Calculated properties

Calculations on Zr4HgN3 in No. 166 with DFT (r2SCAN) yield a ΔHf of -1.53 eV per atom.